{"formula": "Mg3Zn3Se4Te2", "sg": "P3m1", "xc": "r2SCAN meta-GGA", "hole mass (harmonic mean over directions) [m_e]": 0.340}